According to r2SCAN on HSE06 geometries, F on O's site next to Zn on Sn's site in rutile SnO2 in P42/mnm (charge 0, spin 1/2, about Cs symmetry, nucleus: Sn with 6 O at 2.01 to 2.14 Å, 2.14 Å from the atom with the most spin) (remark: the isotropic part lacks core polarization) has an isotropic component of the tin-119 hyperfine tensor of 153 MHz and an anisotropic part (A∥ − a)/2 of the ¹¹⁹Sn hyperfine interaction of 5.41 MHz. According to DFT (PBEsol), the band of the wag of AsH2 bonded to Si (one mode per cell) at the reacting site after the step AsH3(g) → AsH2* + H* (at the two atoms of one dimer (bare Si and bare Si)) on clean Si₀.₂₅Ge₀.₇₅(001) with the 2×1 reconstruction (computational cell 2.5 nm² in area) (remark: the product may have lower forms) has a harmonic vibrational frequency of 558 cm^-1. At the r2SCAN meta-GGA level, an extra Ir atom in amorphous TiO2 (charge +1, mean over cells' lowest sites) (remark: a learned potential made the glass) shows a Bader effective charge of Ir, positive for electron loss of 0.73 e and a total magnetic moment of 0.0 μ_B. At the r2SCAN + harmonic transition-state theory level, C diffusing interstitially in wolfram in Pm-3n (p(CH₄) = p(H₂) = 1 bar, assuming a dilute solution and no compound formation) (remark: this method missed its lab check on diffusivities) shows a log10 permeability in atoms/(m·s) at 100 °C of -21.7, a log10 permeability in atoms/(m·s) at 400 °C of 0.4 and a log10 permeability in atoms/(m·s) at 800 °C of 10.9. According to r2SCAN meta-GGA, a B-for-N substitution in ScAl₇N₈ in Cm (ordered compound, not a random alloy, Wyckoff site 2a, 4 × Al at d_avg = 1.94 Å) has a QTAIM charge of the B atom with the defect in the +6 charge state of 2.24 e, a QTAIM charge of the B atom with the defect in the +5 charge state of 2.23 e and a QTAIM charge of the B atom with the defect in the +4 charge state of 2.18 e. According to r2SCAN meta-GGA, Ta migration by the vacancy mechanism in Ni2Al3 in P-3m1 (on Ni's site, paired with a vacancy of Ni) (remark: not checked against measurements; an upper bound; activation energies built on it missed their lab check) has an activation energy for migration within the (001) plane of 2.41 eV and a peak energy of the highest impurity–vacancy exchange step, measured from the most strongly bound impurity–vacancy pair of 2.19 eV. According to r2SCAN meta-GGA, an O atom (bonded to 3 Ga; 3.22 Å from the defect) at an O vacancy (charge +2; the missing O was bonded to 3 Ga; nearest metals Ga at 2.0 Å, Ga at 2.2 Å, Ga at 2.6 Å, Ga at 3.1 Å and Ga at 3.4 Å) in amorphous Ga2O3 (remark: such values missed their lab check; a learned potential made the glass) has an oxygen-17 quadrupolar coupling C_Q of 6.15 MHz and a η_Q of 0.48. According to ωB97M-V/SMD//B3LYP-D4, the second TS of aqueous-phase Si-O cleavage by HF in the low-k OSG model cluster Si(CH₃)(OH)₂-OSiH₃ (no further explicit waters, etchant at 1 mol/L, associative path; at this point: Si-O breaks and H transfer) has a Si(central)–O(leaving) Wiberg index of 0.32, an IAO charge on the central Si atom of 1.86 e and an IAO charge on the leaving O of -0.99 e.